FeB-type manganese monoboride, -2% biaxial strain in the (100) plane by PBEsol (remark: without LO-TO splitting) → highest zone-center phonon frequency 822 cm-1
YPd2As2 [P-3m1] by PET-OMat-S (machine-learned potential) (remark: without LO-TO splitting) → highest zone-center phonon frequency 202 cm-1
V2Pd8NiRu [C2/m], +2.4% uniaxial strain along [010], other dimensions held by PET-OMat-S (machine-learned potential) (remark: without LO-TO splitting) → highest zone-center phonon frequency 222 cm-1
Sr3Ag2Cu2P4 [P-3m1] by PBEsol (remark: without LO-TO splitting) → highest zone-center phonon frequency 324 cm-1
Lu2ZrO5 [C2/c] by SevenNet-l3i5 (machine-learned potential) (remark: without LO-TO splitting) → highest zone-center phonon frequency 676 cm-1
BaSrCa2O2S2 [P3m1] by MACE-MPA-0 (machine-learned potential) (remark: without LO-TO splitting) → highest zone-center phonon frequency 525 cm-1
arsenic sulfoiodide (AsSI) [C2/m], on the lattice of SbSI by rVV10 (remark: without LO-TO splitting) → highest zone-center phonon frequency 348 cm-1
half-Heusler NbIrGe by r²SCAN (remark: without LO-TO splitting) → highest zone-center phonon frequency 221 cm-1